crystal  case  method  remark  scatter (1σ) of the core-level Zn 2p binding-energy shift (over 25 sites where that is Zn) [eV]
amorphous Ga-Zn-O with Ga:Zn = 1:1  nearest metal to an H on metal at interstitial H (charge -1)  LAK ΔSCF on r²SCAN geometries  not checked against measurements; a learned potential made the glass; some sites aren't minima in HSE06; some sites include a lasting rearrangement of the glass; most sites probably have a lower form  0.31